Formula; Space group; System; Theory; Work function φ [eV]
yttrium palladium germanide Y₂Pd₁₂Ge₇; P-3; (21-30) surface plane; r2SCAN; 4.14